First-principles data

With the Boltzmann equation for a metal (on r2SCAN's electron-phonon coupling, with PBEsol's spin-orbit correction), we obtain for CuSbTe in Pmn2₁, #31 an electronic mean free path ℓ at room temperature from r²SCAN, with any spin–orbit coupling correction included of 6.0 nm, a phonon contribution to the electrical resistivity at room temperature at the r2SCAN level, with any spin-orbit coupling (SOC) correction included of 37.63 μΩ·cm, an electrical resistivity of a square nanowire 8 nm wide at room temperature (r2SCAN, with any SOC correction) of 49.5 μΩ·cm, a Drude momentum relaxation time of electrons at room temperature in r2SCAN, with any spin-orbit coupling correction included of 8.4 fs, a resistivity anisotropy ρ_max/ρ_min of 1.43 and an intrinsic (phonon-limited) resistivity along the easy transport direction at room temperature of 33.80 μΩ·cm. With the Boltzmann equation for a metal (on r2SCAN's electron-phonon coupling, with PBEsol's spin-orbit correction), we obtain for TaNb12In3 in Pmmm an electronic mean free path ℓ at room temperature from r²SCAN, with any spin–orbit coupling correction included of 1.0 nm, a phonon-limited electrical resistivity at room temperature of 191.70 μΩ·cm, an electrical resistivity of a square nanowire 8 nm wide at room temperature (r2SCAN, with any SOC correction) of 194.4 μΩ·cm, a Drude momentum relaxation time of electrons at room temperature in r2SCAN, with any spin-orbit coupling correction included of 3.4 fs, a ρ_max/ρ_min over directions (r2SCAN, SOC-corrected where applicable) of 1.18 and a minimum over directions of the phonon-limited resistivity ρ at room temperature (r2SCAN, with SOC correction if any) of 179.86 μΩ·cm.